{"formula": "Ni7GaP2", "sg": "I4/mmm, #139", "xc": "DFT-r2SCAN", "principal component of the electric field gradient at the gallium site [×10²¹ V/m²]": -1.36, "asymmetry parameter of the electric field gradient at Ga": 0.00, "magnitude of CQ(Ga) [MHz]": 5.61, "Ga NQR frequency ν_NQR (highest line) [MHz]": 2.80, "principal component of the electric field gradient at the phosphorus site [×10²¹ V/m²]": 0.67, "asymmetry parameter of the electric field gradient at P": 0.00}
{"formula": "AgCuFeF6", "sg": "C2/c, #15", "xc": "r²SCAN+U", "distance to the convex hull [meV/atom]": 41, "mass density [g/cm3]": 4.57}